{"compound": "hexagonal Co", "space_group": "P6_3/mmc", "system": "15-atom cobalt nanoislands of triangular shape supported on the (0001)-oriented surface, 6×6 cell, unreconstructed, 1 ML high in bulk stacking, all A-step edges (square microfacets) vs. all B-step edges (triangular microfacets)", "method": "RPBE on rescaled PBEsol geometries", "remark": "not checked against measurements; includes the corners and the periodic images", "E(A-step island) − E(B-step island) [meV]": 609, "energy of the A-step island relative to the B-step island, per interatomic spacing along the perimeter [meV]": 37.1}
{"compound": "non-crystalline In-Zn oxide of metal composition In:Zn = 1:2", "system": "Zn atom (bonded to 5 O; to 4 O without the defect; 3.45 Å from the defect) at an O vacancy holding one H (charge -1; as H on metal; the missing O was bonded to 2 In and 2 Zn; nearest metals In at 1.9 Å, Zn at 2.1 Å, Zn at 2.1 Å, In at 2.2 Å and Zn at 3.5 Å)", "method": "LAK on r2SCAN geometries", "remark": "such values missed their lab check; a learned potential made the glass; it may ionize in a larger cell; metals trap two of the electrons, and in HSE06 such forms are almost never as stable as charge +1", "zinc-67 quadrupolar coupling C_Q [MHz]": -18.1}
{"compound": "hydroxylated monoclinic HfO2(-111), with 2.3 terminal OH and 2.3 bridging OH per nm²", "system": "reaction O-H* + GaMe3 → O-GaMe2* + CH4 (first ligand exchange), simulation box cross-sectional area: 1.31 nm2", "method": "rev-vdW-DF2//r2SCAN+rVV10", "remark": "r2SCAN+rVV10 missed its lab check on barriers; other bonds change too", "forward barrier from the adsorbed state [eV]": 0.64, "TS energy relative to isolated reactants [eV]": -0.39, "reverse barrier from the adsorbed products [eV]": 0.92, "overall barrier for reaction and desorption, taken as the largest uphill energy difference from any earlier to any later state [eV]": 0.64}
{"compound": "InP", "system": "Cd_In–P_In complex, charge -1, C1 symmetry, local vibrational mode: the 10th highest of 10, in a phonon gap", "method": "r²SCAN", "angle of the mode eigenvector to a ⟨111⟩ axis at the defect's phosphorus atom [deg]": 18}
{"compound": "5-atom Co nanocluster on β-Si3N4(10-10) whose surface holds 4.5 NH2 and 4.5 NH per nm²", "system": "prior to any reaction with the substrate", "method": "r2SCAN+rVV10", "remark": "this method missed its lab check; may include a change of the surface itself; rests on an intact structure that is metastable against reacting with the surface; the program warned about an electronic state; the flat form isn't level", "energy change on going from the flat-lying to the heaped or upright form [eV]": -1.29}
{"compound": "aqueous cleavage of the Si-O bond of Si(CH3)2-O in the ring Si(CH3)2O(SiH2O) (a cluster model of a low-k organosilicate) by acid hydrolysis with H3O⁺", "system": "3 extra explicit H2O, [etchant] = 1 M, associative pathway", "method": "ωB97M-V/SMD//B3LYP-D4", "remark": "this method missed its lab check; probably too high, as the hydronium must stay beside the bond", "gas-phase electronic contribution to the activation free energy at 25 °C [kJ/mol]": -38.8, "solvation contribution to the Gibbs free energy of activation (implicit solvent, 25 °C) [kJ/mol]": 26.2, "vibrational zero-point term in the activation Gibbs energy at T = 25 °C [kJ/mol]": 4.6, "finite-temperature enthalpy correction to the Gibbs free energy barrier (without ZPVE) at 25 °C [kJ/mol]": -2.9, "−TΔ‡S (25 °C) [kJ/mol]": 58.8}
{"compound": "beta-Ga2O3", "space_group": "C2/m", "system": "Os_Ga defect, charge +1, spin 1, on the Ga site with 6 O at a mean 2.00 Å, about Cs symmetry, nucleus: Ga with 6 O at 1.91 to 2.16 Å, 3.14 Å from the atom with the most spin, mean of 2 alike", "method": "r2SCAN on HSE06 geometries", "⁶⁹Ga quadrupole coupling constant [MHz]": 12.1, "Voronoi spin population of the atom [electrons]": 0.008}
{"compound": "Si0.5Ge0.5(100)-(2×1) with one H on each dimer atom, then O added at 6.5 per nm²", "system": "recoil ejection of O from the surface, 12.02 eV primary knock-on atom O, 1.21 Å deeper than the outermost atom, 2 O–Si bonds to the slab, directed along the normal toward vacuum, 1.22 nm² cell, 0 K, one simulation", "method": "r2SCAN molecular dynamics", "instantaneous Ek of O in the surface-normal direction at 4.59 fs [eV]": 10.14, "instantaneous Ek of O in the surface-normal direction at 9.86 fs [eV]": 6.85, "instantaneous Ek of O in the surface-normal direction at 15.27 fs [eV]": 4.35, "instantaneous Ek of O in the surface-normal direction at 23.46 fs [eV]": 2.51, "instantaneous Ek of O in the surface-normal direction at 34.49 fs [eV]": 1.31, "instantaneous Ek of O in the surface-normal direction at 50.24 fs [eV]": 0.51}